Calculated properties

Dissolved Re in HfC [Fm-3m] (rich limits from the elemental reference phases or the onset of spontaneous vacancy formation, neglecting secondary compound phases) was studied in RPBE on r2SCAN geometries (remark: the same calculation in r2SCAN missed its lab check; this route is in doubt), where its equilibrium activation energy Q for diffusion via Hf vacancies in the Hf-rich limit, measured from its lowest-energy site equals 11.41 eV and its C-rich equilibrium activation enthalpy of diffusion via V_Hf, with its most stable site as the zero of energy equals 10.29 eV.